Simulation summary

Q: What does HSE06 give for an O vacancy in amorphous InGaZnO4 (cooled at 270 K/ps) (mean over sites) (remark: a learned potential made the glass; not checked against measurements; the RPA puts such levels lower in energy; some of its traps are shallow in r2SCAN, and may ionise in a larger cell)?
A: The transition level below conduction band (+2/0) is -0.12 eV and the transition level below conduction band (+2/0, after any downhill hop at each charge) is -0.14 eV.